First-principles data

compound  symmetry  case  method  remark  isotropic ¹¹⁹Sn hyperfine coupling constant A_iso [MHz]  anisotropic part (A∥ − a)/2 of the ¹¹⁹Sn hyperfine interaction [MHz]
rutile SnO2  P42/mnm, tetragonal  vacancy-Ga pair (VO–GaSn), charge +2, spin 1/2, about Cs symmetry, nucleus: Sn with 6 O at 2.04 to 2.08 Å, 4.7 Å from the atom with the most spin  DD-PBE0 on HSE06 geometries  the isotropic part lacks core polarization  10.8  0.32